Calculations on a vacuum-separated HfO2 (101) slab containing 12 cation planes and constructed from the non-centrosymmetric orthorhombic structure (space group Pca2_1) (bulk P ∥ c, clean slab) with r2SCAN+rVV10 (remark: not checked against measurements; only metastable; rough; far above the gap, so probably not the lowest triplet) yield a singlet-to-triplet excitation energy of 4.3 eV.

With r2SCAN+rVV10, we obtain for a free-standing (010) film of 2 cation layers cut from polar orthorhombic (Pca21) Hf0.5Zr0.5O2 (polar axis c, Hf and Zr in alternate planes, in-plane lattice relaxed, with areas as cut, bare) (remark: not checked against measurements; the film left that phase as it relaxed, and what it became depends on the search; rough) a singlet-to-triplet excitation energy of 4.2 eV.

Calculations on a vacuum-separated ZrO2 (011) slab containing 8 cation planes and constructed from the non-centrosymmetric orthorhombic structure (space group Pca2_1) (P ∥ c, Cl⁻(ads) on the P+ face and H⁺(ads) on the P− face, 1 of each per 38 Å² cell) with r2SCAN+rVV10 (remark: not checked against measurements; rough) yield a singlet-to-triplet excitation energy of 4.3 eV.